First-principles data

Cs₄SiTe₄ (space group P-43n) by r²SCAN+rVV10 => minimum silicon–tellurium bond distance d_min 2.52 Å, minimum cesium–tellurium bond distance d_min 3.82 Å
Na₂Pd(SeO₄)₂ (space group P-1) by r2SCAN meta-GGA => minimum selenium–oxygen bond distance d_min 1.62 Å, minimum palladium–oxygen bond distance d_min 2.01 Å, minimum sodium–oxygen bond distance d_min 2.34 Å